crystal  functional  remark  complex binding energy (positive means attraction) for neutral defects [eV]
Co_Mo–V_Te complex in free-standing monolayer 2H-MoTe2  rev-vdW-DF2  not checked against measurements  1.22
adjacent Nb_W–C_S complex in free-standing monolayer 2H-WS2  HSE06 hybrid DFT  not checked against measurements  0.01